First-principles data

1. bare (001) surface of monoclinic HfO2, surface Hf atom (bonded to 6 O; 0.8 Å below the adsorbate-free surface's top heavy atom) beside intact adsorbed SiMe2(NMe2)2, coverage = 0.95/nm2: r2SCAN+rVV10 (remark: the surface is metastable, as it has a lower form; a bond of the surface opens) shortest bond length Hf-O 2.03 Å, longest bond length Hf-O 2.28 Å